- InGeGaTe3 (space group Fmm2): PBEsol density of states within about 0.4 eV of the Fermi level 0.376 states/eV per atom